First-principles data

compound	space group	case	theory	energy of substitution [eV]
Ag2ClBr	I-42d	S substituting for Cl, 1 in 8	DFT (r2SCAN)	1.44
Be₂H₄BNO₃F₂	No. 146	Si-for-B substitution, 1 out of 4	rVV10	2.19